DFT results

DFT-r2SCAN gives HfNiPtGa in F-43m a σ_abs/V for a small spherical nanoparticle in water at λ = 400–700 nm of 15 μm²/μm³ and a σ_abs/V for a small spherical nanoparticle in water at λ = 700–1350 nm of 8.6 μm²/μm³.
r2SCAN+U predicts that Ca3Fe6Sn2O16 in Pm has a volume per atom of 11.4 Å3/atom.
r2SCAN shifted to the HSE06 gap gives Gd2W2O9 in P-1 an energy at which direct absorption first reaches 1 per micrometre of 4.69 eV, a theoretical absorption threshold measured from the band-gap energy of 0.20 eV, an energy at which direct absorption first reaches 10 per micrometre of 5.13 eV, a direct absorption coefficient at 589 nm of 0.00 per μm and a maximum theoretical PV efficiency for a 0.5-micrometer-thick absorber (direct absorption only) of 0.0 %.
r2SCAN+rVV10 predicts that C12H18N2Zn in P-1 has a CBM effective mass of 7.60 m₀.
r2SCAN shifted to the HSE06 gap predicts that Li4PoO5 in P-1 has a long-wavelength refractive index of 1.97, a high-frequency dielectric constant ε∞ of 3.88, an index of refraction at 589 nm of 2.04, a long-wavelength birefringence of 0.057, a birefringence at 589 nm of 0.063 and an Abbe number Vd of 15.
DFT-r2SCAN gives Ni8Ga2Al in Immm a shortest Ni–Ga bond length of 2.42 Å, a shortest Ni–Al bond length of 2.47 Å and a shortest Ni–Ni distance of 2.47 Å.
r2SCAN+U gives Cs5LiFe2F12 in R-3m an electron occupation of the 5p subshell per cesium atom of 6.0, a centre of gravity of the occupied Cs 5p states with respect to the top of the valence band of -5.29 eV, an electron occupation of the 3d subshell per iron atom of 5.5, a centre of gravity of the occupied Fe 3d states with respect to the top of the valence band of -4.86 eV, an electron occupation of the 2p subshell per fluorine atom of 5.8 and a centre of gravity of the occupied F 2p states with respect to the top of the valence band of -1.81 eV.
r2SCAN+rVV10 gives Ta2PtSe7 in C2/m an electron occupation of the 5d subshell per platinum atom of 8.5, a mean energy of the filled platinum 5d states measured from the Fermi level of -4.34 eV, an electron occupation of the 5d subshell per tantalum atom of 3.8, an electron occupation of the 4p subshell per selenium atom of 4.3 and a mean energy of the filled selenium 4p states measured from the Fermi level of -3.47 eV.
DFT-r2SCAN gives AuRhO2 in P63/mmc an effective hole mass parallel to the ab plane of 2.4 m₀ and a hole effective mass along [001] of 8.2 m₀.
DFT-r2SCAN gives La2Ru2In3 in P-1 an electron occupation of the 5d subshell per lanthanum atom of 2.2, a mean energy of the filled lanthanum 5d states measured from the Fermi level of -2.45 eV, an electron occupation of the 4f subshell per lanthanum atom of 0.3, a mean energy of the filled lanthanum 4f states measured from the Fermi level of -1.62 eV, an electron occupation of the 4d subshell per ruthenium atom of 7.4 and a mean energy of the filled ruthenium 4d states measured from the Fermi level of -1.97 eV.
DFT-r2SCAN gives SrPd8Cu4 in I4/mmm a σ_abs/V for a small spherical nanoparticle in water at λ = 400–700 nm of 17 μm²/μm³ and a σ_abs/V for a small spherical nanoparticle in water at λ = 700–1350 nm of 5.5 μm²/μm³.
r2SCAN+rVV10 gives K2AlP2S7 in C2/m a conduction-band effective mass along b of 0.37 m₀, an effective mass of electrons at an angle of 6° to the crystallographic c axis of 1.9 m₀ and an effective mass of conduction electrons along a direction inclined 6° to the reciprocal lattice vector a* of 21 m₀.
GW (G0W0 from r2SCAN) gives AgCd2AlS4 in I-42m a theoretical bandgap energy of 2.72 eV.
DFT-r2SCAN predicts that Co3Rh in Pm-3m has a shortest Co–Co distance of 2.56 Å and a shortest Co–Rh bond length of 2.56 Å.
DFT-r2SCAN gives Mg5Pd in P4/mmm a theoretical bandgap energy of 0.00 eV.
DFT-r2SCAN gives La2IrCu in P4/mmm a σ_abs/V for a small spherical nanoparticle in water at λ = 400–700 nm of 16 μm²/μm³ and a σ_abs/V for a small spherical nanoparticle in water at λ = 700–1350 nm of 7.4 μm²/μm³.
DFT-r2SCAN gives Ti4FeCo3 in P4/mmm a Bader volume averaged over Ti sites of 9.9 Å³, a Bader volume averaged over Fe sites of 16.7 Å³ and a Bader volume averaged over Co sites of 16.7 Å³.
r2SCAN + spin-orbit coupling gives C26H18Cl2N2Pd in P-1 a valence-band spin splitting Δv of 0.00 meV, a valence-band spin-splitting constant of 0.00 eV Å, a spin splitting ΔCB of 0.00 meV and a CB spin-splitting coefficient α of 0.00 eV Å.
r2SCAN+rVV10 predicts that SrSn2S3 in P21/c has an electron occupation of the 5s subshell per tin atom of 1.8, a centre of gravity of the occupied Sn 5s states with respect to the top of the valence band of -5.69 eV, an electron occupation of the 5p subshell per tin atom of 1.8, an electron occupation of the 3p subshell per sulfur atom of 4.9 and a centre of gravity of the occupied S 3p states with respect to the top of the valence band of -3.00 eV.
DFT-r2SCAN gives Y2Sc4Ga3N3 in C2/c an average Y Bader charge of 1.70 e, an average Sc Bader charge of 1.61 e, an average Ga Bader charge of -1.30 e and an average N Bader charge of -1.97 e.
r2SCAN+rVV10 predicts that W3MoTe6Se2 in P3m1 has a ΔE(VB1–VB2) of 0.11 eV.
r2SCAN+rVV10 gives C17H11CoN3O4 in Pc a CBM effective mass of 28.00 m₀.
DFT-r2SCAN gives MoCr3N in Pm-3m an ε″ (interband, 0.5 eV) of 119, an ε″ (interband, 0.75 eV) of 67, an ε″ (interband, 1 eV) of 66, an ε″ (interband, 1.25 eV) of 53, an ε″ (interband, 1.5 eV) of 42 and an ε″ (interband, 2 eV) of 28.
r2SCAN+rVV10 predicts that In2Sn2S5 in C2/m has an elastic shear modulus of 18.7 GPa, a Young's modulus of 47.9 GPa, a Poisson's ratio (μ) of 0.28, a crystallographic density Dx of 4.62 g/cm^3, a bulk modulus of 31.1 GPa and an elastic anisotropy (universal index) of 1.2.
r2SCAN+U gives YbMnF7 in P21 an electron occupation of the 2p subshell per fluorine atom of 5.5 and a centre of gravity of the occupied F 2p states with respect to the top of the valence band of -2.93 eV.
r2SCAN+U gives Li2FeF5 in C2/c a spacing of the two lowest conduction bands in the spin channel of the CBM of 0.00 eV, a hole effective mass mp* of 27 m₀, a density of states effective mass of holes of 15 m₀, an effective density of states in the valence band at room temperature of 1.5e+21 per cm³ and an E(VB) − E(VB−1) in the spin channel of the valence-band maximum of 0.00 eV.
DFT-r2SCAN predicts that TaPdGa in I4mm has an average Ta Bader charge of 0.79 e, an average Pd Bader charge of -0.80 e and an average Ga Bader charge of 0.00 e.
r2SCAN+rVV10 gives RbTlWS4 in P21/m a CBM effective mass of 1.20 m₀.
DFT-r2SCAN predicts that La2IrCuSn4 in Amm2 has a shortest Cu–Sn bond length of 2.50 Å, a shortest Ir–Sn bond length of 2.57 Å and a shortest La–Sn bond length of 3.36 Å.
DFT-r2SCAN gives Sc3ZrC2Sb2 in P3m1 an ε″ (interband, 0.5 eV) of 62, an ε″ (interband, 0.75 eV) of 43, an ε″ (interband, 1 eV) of 26, an ε″ (interband, 1.25 eV) of 20, an ε″ (interband, 1.5 eV) of 20 and an ε″ (interband, 2 eV) of 13.
DFT-r2SCAN gives Rb2NaAl6F21 in C2 a bulk modulus of 48.4 GPa.
DFT-r2SCAN predicts that RuIrO4 in I41md has a σ_abs/V for a small spherical nanoparticle in water at λ = 400–700 nm of 19 μm²/μm³ and a σ_abs/V for a small spherical nanoparticle in water at λ = 700–1350 nm of 9.7 μm²/μm³.